Computed values

| Formula | Space group | System | Theory | Remark | Result |
|---|---|---|---|---|---|
| tetragonal Nb4N5 (niobium nitride) | I4/m | Na incorporated on the Nb sublattice (Na_Nb), 6.25% Na substitution | r²SCAN-L | - | density of states within about 0.4 eV of the Fermi energy 0.203 states/eV per atom |
| NbMo4 | - | (010) film, about 9 Å thick ({110} on the underlying cubic axes), with W for the outermost Mo | GGA-PBEsol | - | density of states within about 0.2 eV of the Fermi energy 0.771 states/eV per atom |
| Ba2Y2Bi2S | I4/mmm | (100) surface, 7.7 Å film | GGA-PBEsol | - | E_surf 0.64 J m-2 |
| trigonal Ti5NbC3N3 | P3m1 | F incorporated on the N sublattice (F_N) (site 3 of 3), 1 of 12 replaced | HSE | - | density of states within about 0.4 eV of the Fermi energy 0.265 states/eV per atom |
| LaY3In2 intermetallic | - | (110)-oriented slab, ~9 Å slab cut parallel to {10-10} of the hexagonal parent structure, with Pb occupying the outermost In sites | MS-PBEl | - | work function φ 3.32 eV |
| tetragonal Ti4Cu3Al intermetallic | P4mm | neutral Cu vacancy (V_Cu) (site 3 of 3), periodic cell with 32 atoms | HSE | - | density of states within about 0.4 eV of the Fermi energy 0.379 states/eV per atom |
| rhombohedral Co2PtNiAl4 intermetallic | R-3m | neutral Co vacancy (V_Co), periodic cell with 32 atoms | HSE | - | density of states within about 0.4 eV of the Fermi energy 0.227 states/eV per atom; spin polarization around the Fermi energy 12.32 %; net spin magnetic moment per cell 9.548 Bohr magnetons; largest local spin magnetic moment μ_spin 1.560 Bohr magnetons |
| orthorhombic Ti5VN3 (titanium vanadium nitride) | Cmmm | Fe incorporated on the vanadium sublattice (Fe_V), 1 of 4 replaced | HSE | doubtful: the cells may be in different spin or electronic states, so their differences needn't come from the stated change | density of states within about 0.4 eV of the Fermi energy 0.322 states/eV per atom; net spin magnetic moment per cell 5.776 Bohr magnetons |
| tetragonal BaMgGa3 intermetallic | I-4m2 | neutral Ba antisite on the Mg site (Ba_Mg), periodic cell with 25 atoms | WC | - | density of states within about 0.4 eV of the Fermi energy 0.408 states/eV per atom |
| CaV2O5 | P21/m | Ag substituting for V, 1 in 8 | r²SCAN | - | net spin magnetic moment per cell 2 Bohr magnetons; largest local spin magnetic moment μ_spin 0.754 Bohr magnetons |
| tetragonal V5Cr4 intermetallic | I4/mmm | (110) surface plane, thickness t = 18.4 Å | r²SCAN | - | E_surf 3.01 J m-2 |
| MnPdP | P4/nmm | (100) surface, 7.3 Å film | PBEsol+DMFT | - | long-time d-shell moment in the paramagnet (maximum over sites) 3.561 Bohr magnetons; instantaneous d-shell moment (maximum over sites) 3.706 Bohr magnetons |
| orthorhombic LaPtSi2 (lanthanum platinum silicide) | Cmcm | - | HSE | - | density of states within about 0.4 eV of the Fermi energy 0.299 states/eV per atom |
| orthorhombic Tl2HgSe2 (thallium mercury selenide) | Pbam | - | N12 | - | theoretical band gap Eg 0.83 eV |
| monoclinic InTaO4 (indium tantalum oxide) | C2/m | W incorporated on the Ta sublattice (W_Ta), 1 of 6 replaced | r²SCAN+D3(BJ) | - | net spin magnetic moment per cell 1 Bohr magnetons |
| trigonal La3Se2S | P-3m1 | - | r²SCAN | - | cell length a 4.257 Å; c lattice constant 10.47 Å |
| orthorhombic ZrSnS2Se2 | Pmn2_1 | atomically thin sheet, 1-layer slab | rVV10 | doubtful: the gap is so narrow that the bands may be inverted | electron band mass 0.48 m0 |
| tetragonal Hf3ZrPt4Pd8 intermetallic | I4/mmm | - | GGA-PBEsol | - | E_form -0.98 eV atom⁻¹ |
| orthorhombic PdAu2In6 intermetallic | Immm | (001) surface plane, thickness t = 6.9 Å | GGA-PBEsol | - | work function φ 4.35 eV |
| orthorhombic LaCo2Ga5 intermetallic | Immm | (100) surface plane, thickness t = 6.0 Å | GGA-PBEsol | - | density of states within about 0.2 eV of the Fermi energy 0.750 states/eV per atom |
| monoclinic Pt5Ag7 intermetallic | Pm | neutral interstitial O (O_i), periodic cell with 36 atoms | TM | - | density of states within about 0.4 eV of the Fermi energy 0.497 states/eV per atom |
| Mg2Cd4SeTe5 | Pmm2 | neutral Te vacancy (site 4 of 5), 24-atom cell, from the pure elements | r²SCAN+rVV10 | - | defect formation enthalpy ΔHf 3.06 eV |
| tetragonal NiCu4Al5 intermetallic | P4/mmm | (101) surface plane, thickness t = 8.7 Å | GGA-PBEsol | doubtful | density of states within about 0.2 eV of the Fermi energy 0.288 states/eV per atom |
| hexagonal Hf6PdIn2 intermetallic | P-62m | - | r²SCAN+SOC | - | density of states within about 0.4 eV of the Fermi energy 0.853 states/eV per atom |
| trigonal ScTlGeBr6(11-20) slab | P312 | thickness t = 14.0 Å | HSE | - | electron affinity 3.16 eV |
| monoclinic Ga2Al2PSb3(010) slab | Cm | thickness t = 4.2 Å | HSE | - | theoretical band gap Eg 2.10 eV |
| rhombohedral In2GaAlAs4 (indium gallium aluminum arsenide) | R3m | Sn incorporated on the Al sublattice (Sn_Al), 1 of 4 replaced | GGA-PBEsol | - | theoretical energy gap between occupied and unoccupied states 0.000 eV |
| tetragonal ordered Hf0.5Zr0.5Ga | I-4m2 | - | GGA-PBEsol | - | theoretical band gap Eg 0.00 eV |
| monoclinic Ag4GaSn intermetallic | C2/m | - | HSE | - | density of states within about 0.4 eV of the Fermi energy 0.260 states/eV per atom |
| FeVO4 | I-4m2 | W substituting for V, 1 in 4 | HSE | doubtful | largest local spin magnetic moment μ_spin 4.019 Bohr magnetons |
| trigonal Ta2N (tantalum nitride) | P-31m | Co incorporated on the Ta sublattice (Co_Ta), 1 of 18 replaced | PBEsol+DMFT | - | long-time d-shell moment in the paramagnet (maximum over sites) 0.733 Bohr magnetons; instantaneous d-shell moment (maximum over sites) 1.577 Bohr magnetons |
| monoclinic Zn5S2SeTe2(010) slab | Cm | thickness t = 4.0 Å | HSE12 | - | VBM depth below vacuum 6.56 eV |